DFT results

According to PBEsol, Ge2H4O2SSe (space group Pc) has a harmonic mean of the directional hole effective masses of 1.231 m_0.

According to LDA, NO₂ (space group P2₁/c, no. 14) (remark: doubtful) has a harmonic mean of the directional hole effective masses of 1.250 m_0.

According to HSE06, orthorhombic WO₃ (space group Pbcn, no. 60) (+2.4% uniaxial strain along [001]) (remark: doubtful) has a harmonic mean of the directional hole effective masses of 1.604 m_0.

According to r2SCAN+D3(BJ), RuN₃O₃Cl (space group P6₃mc, no. 186) has a harmonic mean of the directional hole effective masses of 2.105 m_0.